PET-OMat-S (machine-learned potential) gives a Zr substitutional on Cu (ZrCu) in B2 PdCu in Pm-3m, #221 (1 in 16) a substitution energy of -2.59 eV.
GGA-PBEsol predicts that Ti2TaNbC3 in R3m, #160 (remark: doubtful: the cell is unstable against strain in DFT) has an elastic constant C11 of 420.2 GPa, an elastic constant C12 of 117.5 GPa, an elastic constant C13 of 144.3 GPa, an elastic constant C33 of 393.0 GPa and an elastic constant C44 of -70.87 GPa.
GGA-PBEsol predicts that the (10-10) face of Sc4RuCu2Ga in R-3m, #166 (6.6 Å film) has a calculated band gap of 0.00 eV.
r²SCAN predicts that Fe substituting for Mn in Mg5MnS6 in C2/m (1 in 4) has a net spin moment of the cell of 19 μB and a largest spin moment on one atom of 4.500 μB.
r2SCAN+SOC gives Cu substituting for Ir in Mo3Ir in Pm-3n (1 in 8) a substitution energy of 0.96 eV.
r²SCAN predicts that neutral interstitial S (S(i)) in tungstenite (tungsten disulfide) in P6_3/mmc, #194 (24-atom cell, W-rich) (remark: doubtful: it includes the strain energy of another functional's geometry) has a defect formation energy of 4.68 eV.
GGA-PBEsol gives the (110) surface of Ti2TaRh3 in P4/mmm (4.1 Å film) a density of states within about 0.2 eV of the Fermi level of 1.071 states/eV per atom.
MACE-MPA-0 (machine-learned potential) gives Mg2SbAsTe4Br2 in Cm, #8 a shear modulus (Hill average) of 9.78 GPa, a Young's modulus (Hill average) of 24.16 GPa, a highest zone-centre vibration of the computed cell of 236.9 cm⁻¹, an energy of mixing from MgSbTe2Br and MgAsTe2Br in the C2/m structure of 1.942 meV/atom, a Poisson's ratio (Hill average) of 0.235 and a longitudinal speed of sound in a polycrystal of 2.490 km/s.
SevenNet-0 (machine-learned potential) gives the (101) surface of Hf2Ge in I4/mcm (6.1 Å film) a surface energy of 1.79 J/m2.
GGA-PBEsol gives a neutral N interstitial in Ca2Ni3CuSi2 in P3m1 (32-atom cell, from the pure elements) (remark: doubtful) a defect formation energy of -0.11 eV.
GGA-PBEsol gives Zn6S5Te in C2, #5 a hole mass (harmonic mean over directions) of 0.338 m_e, a shear modulus (Hill average) of 32.30 GPa, a Young's modulus (Hill average) of 84.34 GPa, a Poisson's ratio (Hill average) of 0.305 and a longitudinal speed of sound in a polycrystal of 5.011 km/s.
r²SCAN gives the (311) face of Cu3Au-type TiIr3 (4.6 Å film) a surface energy of 3.23 J/m2.
r²SCAN gives In5AlAs4Sb2 in P1, #1 a lattice constant a of 4.379 Å, a lattice constant b of 7.188 Å and a lattice constant c of 11.52 Å.
TM gives MgCd3Te4 in Pm-3m a reflectance at 589 nm of 39.35 %, a refractive index at 589 nm of 4.277, an extinction coefficient at 589 nm of 0.603, a refractive index at 193 nm of 1.234 and an extinction coefficient at 193 nm of 2.353.
r²SCAN gives LaPtNi4 in Cmmm, #65 a longitudinal speed of sound in a polycrystal of 4.852 km/s, a transverse speed of sound in a polycrystal of 2.550 km/s and an elastic Debye temperature of 345.1 K.
GGA-PBEsol predicts that a Pt substitutional on Cu (PtCu) in TiCu2Al in P6_3/mmc, #194 (1 in 16) has a density of states within about 0.4 eV of the Fermi level of 0.472 states/eV per atom.